We ran RPBE//rev-vdW-DF2 on atomic H adsorbed on Ru(0001) precovered with 7.9 Cl per nm² (1.02 nm² cell) (remark: the same calculation in rev-vdW-DF2 missed its lab check on clean surfaces) and found that its formation energy (against H2(g)) is 0.12 eV and its change in adsorption energy from the clean surface (positive if weaker) is 0.59 eV.
When H* on Mo(321) with 10.8 pre-adsorbed O* per nm² (1.11 nm² cell) is calculated with rev-vdW-DF2 (remark: this method missed its lab check on clean surfaces), the formation energy (against H2(g)) is -0.78 eV and the change in adsorption energy from the clean surface (positive if weaker) is -0.02 eV.